* ZrU3Rb2O12 (R-3m): r2SCAN main component Vzz of the EFG tensor at Rb 0.143 ×10²¹ V/m², ηQ(Rb) 0.00, magnitude of e²qQ/h at the Rb site 0.463 MHz, highest NQR transition frequency for Rb 0.231 MHz, main component Vzz of the EFG tensor at U 14.1 ×10²¹ V/m², ηQ(U) 0.74
* Rh2TaTe6 (C2/m): r2SCAN+rVV10 main component Vzz of the EFG tensor at Rh 2.73 ×10²¹ V/m², ηQ(Rh) 0.58, main component Vzz of the EFG tensor at Ta 14.8 ×10²¹ V/m², ηQ(Ta) 0.85, magnitude of e²qQ/h at the Ta site 1135 MHz, highest NQR transition frequency for Ta 225 MHz
* PaCsSb2 (R-3m): r2SCAN+rVV10 main component Vzz of the EFG tensor at Cs -11.1 ×10²¹ V/m², ηQ(Cs) 0.00, magnitude of e²qQ/h at the Cs site 0.922 MHz, highest NQR transition frequency for Cs 0.198 MHz, main component Vzz of the EFG tensor at Pa 13.4 ×10²¹ V/m², ηQ(Pa) 0.00
* AgAsSe (P21): r2SCAN main component Vzz of the EFG tensor at Se 30.2 ×10²¹ V/m², ηQ(Se) 0.98
* RuAg2Sr2O6 (C2/m): r2SCAN main component Vzz of the EFG tensor at Ru 13.8 ×10²¹ V/m², ηQ(Ru) 0.69, magnitude of e²qQ/h at the Ru site 153 MHz, highest NQR transition frequency for Ru 42.6 MHz
* Fe2VP3O12 (C2/c): r2SCAN+U main component Vzz of the EFG tensor at Fe 2.55 ×10²¹ V/m², ηQ(Fe) 0.29, main component Vzz of the EFG tensor at V -7.90 ×10²¹ V/m², ηQ(V) 0.51, magnitude of e²qQ/h at the V site 9.93 MHz, highest NQR transition frequency for V 2.07 MHz
* Zn6La2Si3 (P-62m): r2SCAN main component Vzz of the EFG tensor at La -3.41 ×10²¹ V/m², ηQ(La) 0.00, magnitude of e²qQ/h at the La site 17.0 MHz, highest NQR transition frequency for La 3.63 MHz, main component Vzz of the EFG tensor at Si 1.43 ×10²¹ V/m², ηQ(Si) 0.20
* CsTl2RhF6 (P21/c): r2SCAN main component Vzz of the EFG tensor at Cs -11.1 ×10²¹ V/m², ηQ(Cs) 0.27, magnitude of e²qQ/h at the Cs site 0.920 MHz, highest NQR transition frequency for Cs 0.196 MHz, main component Vzz of the EFG tensor at Tl -4.96 ×10²¹ V/m², ηQ(Tl) 0.31
* alpha-FeSO3·3H2O: r2SCAN+U+rVV10 main component Vzz of the EFG tensor at Fe 18.1 ×10²¹ V/m², ηQ(Fe) 0.44, main component Vzz of the EFG tensor at S -20.7 ×10²¹ V/m², ηQ(S) 0.05, magnitude of e²qQ/h at the S site 34.7 MHz, highest NQR transition frequency for S 17.4 MHz
* niobium indium carbide MAX phase: r2SCAN main component Vzz of the EFG tensor at Nb 3.92 ×10²¹ V/m², ηQ(Nb) 0.00, magnitude of e²qQ/h at the Nb site 30.3 MHz, highest NQR transition frequency for Nb 5.06 MHz, main component Vzz of the EFG tensor at In -21.1 ×10²¹ V/m², ηQ(In) 0.00
* Zn2NiY3 (Pnma): r2SCAN main component Vzz of the EFG tensor at Ni 5.35 ×10²¹ V/m², ηQ(Ni) 0.90, magnitude of e²qQ/h at the Ni site 21.0 MHz, highest NQR transition frequency for Ni 11.8 MHz
* CdBF5 (C2/c): r2SCAN main component Vzz of the EFG tensor at Cd -17.1 ×10²¹ V/m², ηQ(Cd) 0.15, main component Vzz of the EFG tensor at B -0.095 ×10²¹ V/m², ηQ(B) 0.76, magnitude of e²qQ/h at the B site 0.093 MHz, highest NQR transition frequency for B 0.051 MHz